r2SCAN run on La2Ir4AgGe3 (space group P-4m2) (remark: metallic, and in good metals electrons carry most of the heat) finished: bulk-to-shear modulus ratio = 3.35, longitudinal wave speed cL = 4.26 km s⁻¹, shear-wave speed cs = 1.97 km s⁻¹, mean sound speed = 2.22 km s⁻¹, Debye temperature = 247 K, minimal lattice thermal conductivity (k_min) = 0.64 W/m·K
r2SCAN run on Hf3TiFe4 (space group P4/mmm) (remark: metallic, and in good metals electrons carry most of the heat) finished: bulk-to-shear modulus ratio = 1.81, longitudinal wave speed cL = 5.05 km s⁻¹, shear-wave speed cs = 2.85 km s⁻¹, mean sound speed = 3.17 km s⁻¹, Debye temperature = 385 K, minimal lattice thermal conductivity (k_min) = 1.0 W/m·K
r2SCAN run on Y2Ni7Al12 (space group P-6) (remark: metallic, and in good metals electrons carry most of the heat) finished: bulk-to-shear modulus ratio = 2.25, longitudinal wave speed cL = 6.42 km s⁻¹, shear-wave speed cs = 3.39 km s⁻¹, mean sound speed = 3.79 km s⁻¹, Debye temperature = 460 K, minimal lattice thermal conductivity (k_min) = 1.2 W/m·K
r2SCAN+U run on Ba3Zr2VO9 (space group C2/m) finished: bulk-to-shear modulus ratio = 1.59, longitudinal wave speed cL = 6.88 km s⁻¹, shear-wave speed cs = 4.03 km s⁻¹, mean sound speed = 4.46 km s⁻¹, Debye temperature = 552 K, minimal lattice thermal conductivity (k_min) = 1.4 W/m·K
r2SCAN run on MnRh5Zn6 (space group Immm) (remark: metallic, and in good metals electrons carry most of the heat) finished: bulk-to-shear modulus ratio = 2.32, longitudinal wave speed cL = 5.28 km s⁻¹, shear-wave speed cs = 2.76 km s⁻¹, mean sound speed = 3.09 km s⁻¹, Debye temperature = 387 K, minimal lattice thermal conductivity (k_min) = 1.1 W/m·K
r2SCAN run on Zr6Sn2C (space group Fm-3m) (remark: metallic, and in good metals electrons carry most of the heat) finished: bulk-to-shear modulus ratio = 3.50, longitudinal wave speed cL = 4.86 km s⁻¹, shear-wave speed cs = 2.21 km s⁻¹, mean sound speed = 2.49 km s⁻¹, Debye temperature = 271 K, minimal lattice thermal conductivity (k_min) = 0.69 W/m·K
r2SCAN+U run on congolite (iron chlorine boracite) finished: bulk-to-shear modulus ratio = 1.67, longitudinal wave speed cL = 8.60 km s⁻¹, shear-wave speed cs = 4.97 km s⁻¹, mean sound speed = 5.51 km s⁻¹, Debye temperature = 777 K, minimal lattice thermal conductivity (k_min) = 2.3 W/m·K
r2SCAN run on Ta2Pt3Zn (space group P4/mmm) (remark: metallic, and in good metals electrons carry most of the heat) finished: bulk-to-shear modulus ratio = 2.19, longitudinal wave speed cL = 4.57 km s⁻¹, shear-wave speed cs = 2.44 km s⁻¹, mean sound speed = 2.72 km s⁻¹, Debye temperature = 325 K, minimal lattice thermal conductivity (k_min) = 0.85 W/m·K
r2SCAN run on Y2ScRu (space group Pnma) (remark: metallic, and in good metals electrons carry most of the heat) finished: bulk-to-shear modulus ratio = 2.12, longitudinal wave speed cL = 4.48 km s⁻¹, shear-wave speed cs = 2.41 km s⁻¹, mean sound speed = 2.69 km s⁻¹, Debye temperature = 274 K, minimal lattice thermal conductivity (k_min) = 0.60 W/m·K
r2SCAN run on Mn4Pd5Ag (space group Pmmm) (remark: metallic, and in good metals electrons carry most of the heat) finished: bulk-to-shear modulus ratio = 2.23, longitudinal wave speed cL = 4.86 km s⁻¹, shear-wave speed cs = 2.58 km s⁻¹, mean sound speed = 2.88 km s⁻¹, Debye temperature = 348 K, minimal lattice thermal conductivity (k_min) = 0.92 W/m·K
r2SCAN run on BaAgZnF6 (space group C2) finished: bulk-to-shear modulus ratio = 4.88, longitudinal wave speed cL = 3.89 km s⁻¹, shear-wave speed cs = 1.56 km s⁻¹, mean sound speed = 1.77 km s⁻¹, Debye temperature = 206 K, minimal lattice thermal conductivity (k_min) = 0.60 W/m·K
r2SCAN run on Ti3Nb3Sb2 (space group R32) (remark: metallic, and in good metals electrons carry most of the heat) finished: bulk-to-shear modulus ratio = 3.17, longitudinal wave speed cL = 5.31 km s⁻¹, shear-wave speed cs = 2.50 km s⁻¹, mean sound speed = 2.81 km s⁻¹, Debye temperature = 320 K, minimal lattice thermal conductivity (k_min) = 0.83 W/m·K
r2SCAN run on Nd2MoO6 (space group I41/acd) finished: bulk-to-shear modulus ratio = 2.21, longitudinal wave speed cL = 5.41 km s⁻¹, shear-wave speed cs = 2.88 km s⁻¹, mean sound speed = 3.21 km s⁻¹, Debye temperature = 394 K, minimal lattice thermal conductivity (k_min) = 1.1 W/m·K
r2SCAN run on Ti2FeIr2CuIn2 (space group P-4m2) (remark: metallic, and in good metals electrons carry most of the heat) finished: bulk-to-shear modulus ratio = 3.41, longitudinal wave speed cL = 4.67 km s⁻¹, shear-wave speed cs = 2.14 km s⁻¹, mean sound speed = 2.42 km s⁻¹, Debye temperature = 289 K, minimal lattice thermal conductivity (k_min) = 0.81 W/m·K
r2SCAN run on BaMgZn2Si2 (space group P-3m1) (remark: metallic, and in good metals electrons carry most of the heat) finished: bulk-to-shear modulus ratio = 1.63, longitudinal wave speed cL = 4.83 km s⁻¹, shear-wave speed cs = 2.81 km s⁻¹, mean sound speed = 3.11 km s⁻¹, Debye temperature = 335 K, minimal lattice thermal conductivity (k_min) = 0.76 W/m·K
r2SCAN+rVV10 run on C9H9FN2O (space group P-1) finished: bulk-to-shear modulus ratio = 2.08, longitudinal wave speed cL = 4.13 km s⁻¹, shear-wave speed cs = 2.24 km s⁻¹, mean sound speed = 2.50 km s⁻¹, Debye temperature = 357 K, minimal lattice thermal conductivity (k_min) = 1.1 W/m·K
r2SCAN run on Mg4Pt2AlSi (space group P-6m2) (remark: metallic, and in good metals electrons carry most of the heat) finished: bulk-to-shear modulus ratio = 1.53, longitudinal wave speed cL = 5.43 km s⁻¹, shear-wave speed cs = 3.21 km s⁻¹, mean sound speed = 3.56 km s⁻¹, Debye temperature = 410 K, minimal lattice thermal conductivity (k_min) = 0.99 W/m·K
r2SCAN run on Ti3SiN (space group Cmcm) (remark: metallic, and in good metals electrons carry most of the heat) finished: bulk-to-shear modulus ratio = 1.58, longitudinal wave speed cL = 8.57 km s⁻¹, shear-wave speed cs = 5.02 km s⁻¹, mean sound speed = 5.57 km s⁻¹, Debye temperature = 705 K, minimal lattice thermal conductivity (k_min) = 1.9 W/m·K
r2SCAN run on Y2CoAl3 (space group R-3m) (remark: metallic, and in good metals electrons carry most of the heat) finished: bulk-to-shear modulus ratio = 1.40, longitudinal wave speed cL = 6.02 km s⁻¹, shear-wave speed cs = 3.64 km s⁻¹, mean sound speed = 4.02 km s⁻¹, Debye temperature = 449 K, minimal lattice thermal conductivity (k_min) = 1.0 W/m·K
r2SCAN run on Y3Ga4Ge2 (space group C2/m) (remark: metallic, and in good metals electrons carry most of the heat) finished: bulk-to-shear modulus ratio = 1.41, longitudinal wave speed cL = 4.97 km s⁻¹, shear-wave speed cs = 3.00 km s⁻¹, mean sound speed = 3.32 km s⁻¹, Debye temperature = 359 K, minimal lattice thermal conductivity (k_min) = 0.81 W/m·K
r2SCAN run on ZrAl2B6 (space group P6/mmm) (remark: metallic, and in good metals electrons carry most of the heat) finished: bulk-to-shear modulus ratio = 1.51, longitudinal wave speed cL = 9.64 km s⁻¹, shear-wave speed cs = 5.71 km s⁻¹, mean sound speed = 6.33 km s⁻¹, Debye temperature = 900 K, minimal lattice thermal conductivity (k_min) = 2.7 W/m·K
r2SCAN+rVV10 run on C16H10Cu3N7S3 (space group P1) finished: bulk-to-shear modulus ratio = 2.23, longitudinal wave speed cL = 3.55 km s⁻¹, shear-wave speed cs = 1.88 km s⁻¹, mean sound speed = 2.10 km s⁻¹, Debye temperature = 273 K, minimal lattice thermal conductivity (k_min) = 0.78 W/m·K
r2SCAN run on ZrV6P4 (space group P-6m2) (remark: metallic, and in good metals electrons carry most of the heat) finished: bulk-to-shear modulus ratio = 2.00, longitudinal wave speed cL = 7.22 km s⁻¹, shear-wave speed cs = 3.95 km s⁻¹, mean sound speed = 4.41 km s⁻¹, Debye temperature = 549 K, minimal lattice thermal conductivity (k_min) = 1.5 W/m·K
r2SCAN+rVV10 run on BaSrSeS (space group R3m) finished: bulk-to-shear modulus ratio = 1.64, longitudinal wave speed cL = 4.36 km s⁻¹, shear-wave speed cs = 2.53 km s⁻¹, mean sound speed = 2.81 km s⁻¹, Debye temperature = 265 K, minimal lattice thermal conductivity (k_min) = 0.53 W/m·K
r2SCAN+rVV10 run on Ca4YSe5 (space group I4/mmm) (remark: metallic, and in good metals electrons carry most of the heat) finished: bulk-to-shear modulus ratio = 1.49, longitudinal wave speed cL = 5.17 km s⁻¹, shear-wave speed cs = 3.08 km s⁻¹, mean sound speed = 3.41 km s⁻¹, Debye temperature = 346 K, minimal lattice thermal conductivity (k_min) = 0.73 W/m·K
r2SCAN+U run on MgMn4O8 (space group P-1) finished: bulk-to-shear modulus ratio = 1.73, longitudinal wave speed cL = 6.67 km s⁻¹, shear-wave speed cs = 3.81 km s⁻¹, mean sound speed = 4.24 km s⁻¹, Debye temperature = 566 K, minimal lattice thermal conductivity (k_min) = 1.6 W/m·K
r2SCAN run on V5Mn4Co (space group P4/mmm) (remark: metallic, and in good metals electrons carry most of the heat) finished: bulk-to-shear modulus ratio = 1.24, longitudinal wave speed cL = 5.68 km s⁻¹, shear-wave speed cs = 3.54 km s⁻¹, mean sound speed = 3.91 km s⁻¹, Debye temperature = 496 K, minimal lattice thermal conductivity (k_min) = 1.3 W/m·K
r2SCAN run on Pd5Ge2 (space group C2/c) (remark: metallic, and in good metals electrons carry most of the heat) finished: bulk-to-shear modulus ratio = 5.92, longitudinal wave speed cL = 4.10 km s⁻¹, shear-wave speed cs = 1.52 km s⁻¹, mean sound speed = 1.73 km s⁻¹, Debye temperature = 207 K, minimal lattice thermal conductivity (k_min) = 0.64 W/m·K
r2SCAN run on LaPt2In7 (space group I4/mmm) (remark: metallic, and in good metals electrons carry most of the heat) finished: bulk-to-shear modulus ratio = 1.97, longitudinal wave speed cL = 3.80 km s⁻¹, shear-wave speed cs = 2.09 km s⁻¹, mean sound speed = 2.33 km s⁻¹, Debye temperature = 242 K, minimal lattice thermal conductivity (k_min) = 0.54 W/m·K
r2SCAN run on Nb4NiBi2 (space group I4/mcm) (remark: metallic, and in good metals electrons carry most of the heat) finished: bulk-to-shear modulus ratio = 2.03, longitudinal wave speed cL = 4.32 km s⁻¹, shear-wave speed cs = 2.36 km s⁻¹, mean sound speed = 2.63 km s⁻¹, Debye temperature = 289 K, minimal lattice thermal conductivity (k_min) = 0.69 W/m·K
r2SCAN run on Sr3Al4Ge2 (space group P-62m) (remark: metallic, and in good metals electrons carry most of the heat) finished: bulk-to-shear modulus ratio = 1.67, longitudinal wave speed cL = 4.78 km s⁻¹, shear-wave speed cs = 2.76 km s⁻¹, mean sound speed = 3.06 km s⁻¹, Debye temperature = 316 K, minimal lattice thermal conductivity (k_min) = 0.69 W/m·K
r2SCAN+rVV10 run on C14H24Cu2O18 (space group P-1) finished: bulk-to-shear modulus ratio = 1.81, longitudinal wave speed cL = 4.50 km s⁻¹, shear-wave speed cs = 2.54 km s⁻¹, mean sound speed = 2.82 km s⁻¹, Debye temperature = 407 K, minimal lattice thermal conductivity (k_min) = 1.2 W/m·K